(2×1)-reconstructed Si(100) surface with each dimer capped by one OH and one H and all OH on the same side of the row, band of the bend of OH bonded to Si (one mode per cell) at the reacting site after the step O-H* + MoO2Cl2 → O-MoO2Cl* + HCl, supercell cross-section 1.2 nm² by rev-vdW-DF2 (remark: the product may have lower forms) -> harmonic wavenumber 845 cm-1
hydroxylated (101) face of α-cristobalite SiO$_2$ with 4.9 OH nm⁻² present as single silanols, band of the bend of OH bonded to Si (mixed with the Si-O stretch of OH bonded to Si; one mode per cell) at the reacting site before the step O-HfCl3* + H2S → O-HfCl2(SH)* + HCl (earlier: HfCl4 binds at O-H and loses Cl as HCl), supercell cross-section 1.6 nm² by r²SCAN+rVV10 (remark: such values missed their lab check in r2SCAN+rVV10) -> harmonic wavenumber 911 cm-1
wurtzite ZnO (P6$_3$mc), oxygen self-interstitial, charge 0, C1 but nearly Cs symmetry, local vibrational mode: the highest of 4, mainly a stretch of O-O by RPBE at r²SCAN's lattice (remark: its lab check passed, but had no case like this) -> harmonic wavenumber 910 cm-1
clean (0001) surface of ruthenium, band of the umbrella of CH3 bonded to three Ru (one mode per cell) at the reacting site before the step Me* + H* → CH4 (earlier: CH4 dissociates at a bond to H), supercell cross-section 1.0 nm² by DFT (PBEsol) (remark: such values missed their lab check in r2SCAN+rVV10) -> harmonic wavenumber 1166 cm-1
m-HfO$_2$, pair made of silicon substituting for hafnium and strontium substituting for hafnium, charge -2, C1 symmetry, local vibrational mode: the 3rd highest of 3 by PBEsol at r²SCAN's lattice (remark: its lab check passed, but had no case like this; may lie within the host's longitudinal optical band) -> harmonic wavenumber 813 cm-1
4H-SiC (P6$_3$mc), pair made of nitrogen substituting for carbon and interstitial oxygen, 4H polytype, charge -1, Cs symmetry, local vibrational mode: the 2nd highest of 2 found about its light atoms, mostly of atoms other than the defect's O and N, in a phonon gap by RPBE at r²SCAN's lattice (remark: its lab check passed, but had no case like this; further local modes may be missing) -> harmonic wavenumber 655 cm-1
zinc-blende GaAs, pair made of an arsenic-on-gallium antisite and beryllium substituting for gallium, charge -1, Cs symmetry, local vibrational mode: the highest of 3 by DFT (r2SCAN) -> harmonic wavenumber 475 cm-1, harmonic wavenumber (64-site cell, one k-point) 462 cm-1
β-Si3N4(0001) with 6.0 NH2 and 6.0 NH per nm², band of the scissor of NH2 bonded to Si (3 modes per cell) at the reacting site after the step N-H* + Hf(NMe2)4 → N-Hf(NMe2)3* + HNMe2, 1.5 nm² cell by DFT (PBEsol) (remark: such values missed their lab check in r2SCAN+rVV10; the product may have lower forms) -> harmonic wavenumber (intensity-weighted mean) 1466 cm-1
zinc-blende Si$_{0.5}$Ge$_{0.5}$, pair made of interstitial hydrogen and interstitial hydrogen, an ordered alloy, charge 0, C2v symmetry, local vibrational mode: the highest of 4, mainly a stretch of H-H by RPBE at r²SCAN's lattice -> harmonic wavenumber (64-site cell, one k-point) 3759 cm-1
hydroxyl-terminated α-Al$_2$O$_3$(0001) (15.3 μ-OH/nm²), band of the bend of CH bonded to two C and Hf (the 7th highest in wavenumber of 8 such; one mode per cell) at the reacting site after the step O-H* + Hf(MeCp)2Me(OMe) → O-Hf(MeCp)2(OMe)* + CH4, supercell cross-section 1.4 nm² by rev-vdW-DF2 (remark: such values missed their lab check in r2SCAN+rVV10; the product may have lower forms) -> harmonic wavenumber 806 cm-1